Computed values

Calculations on Ag2U (Cmcm, no. 63) with SevenNet-0 (machine-learned potential) yield an energy of formation of 0.5 eV/atom.